DFT results

crystal  space group  system  functional  remark  result
Sc6PtTe2  P-62m  -  PET-OMAD-S (machine-learned potential)  -  stiffness matrix element C44 57.49 GPa; Hill-averaged Poisson ratio 0.285; longitudinal wave speed c_L in a polycrystal 4.573 km/s; speed of sound (shear waves, polycrystal) 2.506 km/s; θ_D from elastic constants 299.4 K
HfZr4Zn  P4/mmm  -  PET-OMat-S (machine-learned potential)  -  compression modulus 90 GPa
CdFeC2O6  R-3  NSP calculation  r²SCAN+rVV10  -  volume 9.7 Å³/atom
Al3B2As5  Imm2  cell parameters taken from Ga3B2As5  HSE06  -  calculated electronic band gap 1.38 eV
VPd7Ge2  I4/mmm  -  r2SCAN  -  net magnetization 0.18 μ_B/atom
Pt5Ni7  Pmmm  -  MACE-MPA-0 (machine-learned potential)  -  Voigt–Reuss–Hill shear modulus 82.07 GPa; Hill-averaged Young's modulus 219.1 GPa; energy difference ΔE with respect to the P2 phase 0.51 meV/atom; Hill-averaged Poisson ratio 0.335; longitudinal wave speed c_L in a polycrystal 4.756 km/s; speed of sound (shear waves, polycrystal) 2.369 km/s
NiCuSn  Imma  under an applied pressure of 4.5 GPa  r2SCAN  -  mean density of states in a window of roughly ±0.2 eV centred on E_F 0.520 states/eV per atom
Cs2NaMnH6  P-3m1  biaxially strained by +3% in the (0001) plane  HSE06  doubtful: the k-points may have missed a band edge, or a crossing of bands  calculated electronic band gap 2.52 eV